Computed values

We ran r2SCAN on Au4 C3 Ta5 (P-3m1, #164) and found that its ρ_calc is 16.17 g cm⁻³, its energy relative to competing phases is 9 meV per atom, its cohesive energy per atom is 6.82 eV atom⁻¹ and its density of states at the Fermi energy is 0.28 per eV per atom.
We ran r2SCAN on Ni2P (Fm-3m) and found that its shear modulus μ is 62 GPa and its Young's modulus E is 169 GPa.
When AcI3 (P63/m) is calculated with r2SCAN, the bulk modulus is 22 GPa.
When Hf1 Rb2 S5 Zn2 (Cmcm, #63) is calculated with r2SCAN, the bulk modulus is 35 GPa.
When the (10-12) surface of CaCuP (P63/mmc) is calculated with r2SCAN, the surface energy σ is 1.00 J/m².
When Ba2 Hf1 O6 Sn1 (P4/mmm, #123) is calculated with r2SCAN, the magnetic moment per atom is 0.00 Bohr magnetons per atom.
When Fe1 I12 Tb7 (R-3, #148) is calculated with r²SCAN+rVV10 (remark: 4f moments left out; the magnetic order is undecided), the maximum magnetic moment on an individual atom is 0.64 Bohr magnetons, the Js is 0.02 T and the energy gain of the FM state over the most stable alternative spin configuration is 0.0 meV per magnetic atom.
We ran r²SCAN+U on Ca1 Fe2 O24 P6 Sb2 (R-3, #148) and found that its formation energy is -2.32 eV atom⁻¹.
We ran the study of doping limits (r²SCAN+rVV10, against HSE06's band edges) on pyrite-type OsTe2 and found that its p-type Fermi-level pinning energy above the valence-band maximum is -0.05 eV and its n-type pinning energy below the CBM is -1.38 eV.
When As7 Mg16 N24 Tc1 (Pm, #6) is calculated with r²SCANh, the calculated band gap Eg is 1.69 eV.
We ran r2SCAN on Al1 Fe2 Ru1 Sc2 (C2/m, #12) and found that its formation energy is -0.40 eV atom⁻¹.
When Ca1 I6 Mg1 Pb1 (P312, #149) is calculated with HSE06, the calculated band gap Eg is 3.87 eV.
We ran r2SCAN on ordered WTe0.5Se1.5 (R3m, #160) and found that its atomic volume is 23.3 Å3/atom.
We ran r2SCAN on scheelite-type BaWO4 (I41/a) and found that its atomic volume is 16.8 Å3/atom.
We ran r2SCAN on Y2OsRh (Fm-3m) and found that its formation energy is -0.47 eV atom⁻¹.
When a (111)-oriented surface of Ir2 Zn1 Zr1 (P4/mmm, #123) (sites: 2) is calculated with RPA, on RPBE's structures, the RPA adsorption energy of CO is -1.76 eV.
When Al1 Ga1 Ni1 (F-43m, #216) is calculated with r2SCAN, the shear modulus μ is 50 GPa and the Young's modulus E is 133 GPa.
We ran HSE06 on K1 Nb3 O8 (Cmcm, #63) and found that its calculated smallest valence-to-conduction band separation at the same k-point is 4.26 eV.
We ran HSE06 on As6 O25 Si5 (R-3, #148) and found that its calculated band gap Eg is 5.81 eV.
When a (10-10)-oriented surface of Li1 Na2 Sb1 (P63/mmc, #194) is calculated with r²SCAN+rVV10, the surface energy σ is 0.41 J/m².
When As1 B5 N4 Zr8 (P63/mmc, #194) is calculated with r2SCAN, the bulk modulus is 220 GPa.
When the (213) surface of In5Bi3O (I4/mcm) is calculated with r²SCAN+rVV10, the surface energy σ is 0.47 J/m².
When Mn1 Na1 O8 W2 (P-1, #2) is calculated with r2SCAN, the ρ_calc is 6.74 g cm⁻³, the energy relative to competing phases is 1 meV per atom and the cohesive energy per atom is 5.87 eV atom⁻¹.
We ran r²SCAN+rVV10 on Ca4 I1 P2 (R-3m, #166) and found that its average surface energy γ_avg of the Wulff particle is 0.52 J/m², its elongation ratio of the Wulff shape is 1 and its formation energy of a 5-nanometer particle is -1.218 eV atom⁻¹.